First-principles data

With PET-OMat-S (machine-learned potential), we obtain for Zr6AlSn (space group Pm-3) an incompressibility of 93 GPa.
Calculations on La6LuSc (space group Pmm2) (1 + 1 superlattice) with MACE-MPA-0 (machine-learned potential) yield an incompressibility of 32 GPa.
Calculations on Cd2Zn2Se2TeS (space group P3m1) (1 + 1 superlattice) with MACE-MPA-0+D3(BJ) (machine-learned potential) yield an incompressibility of 51 GPa.
With MACE-MPA-0 (machine-learned potential), we obtain for CrMoNi6 (space group Pmm2) (1 + 1 superlattice) an incompressibility of 214 GPa.
With PET-MAD-S 1.6 (machine-learned potential), we obtain for MgInNb6 (space group Pm-3) (1 + 1 superlattice) an incompressibility of 133 GPa.
With MACE-MPA-0 (machine-learned potential), we obtain for GaSbAl2N2As2 (space group P3m1) (1 + 1 superlattice) an incompressibility of 80 GPa.
With PET-OMat-S (machine-learned potential), we obtain for Nb3CN2 (space group P-6m2) an incompressibility of 296 GPa.
With DFT-PBE, we obtain for PdAs2 (palladium diarsenide) (space group C2/c) an incompressibility of 74 GPa.